First-principles data

We ran GGA-PBEsol on Ni4AgCuSn2 (#6) (under +3% shear between [001] and [010]) and found that its average DOS within approximately ±0.2 eV of the Fermi level is 0.604 states/eV per atom, its ΔE vs. the undeformed cell is 1.898 meV per atom and its stress in shear is 1.463 GPa.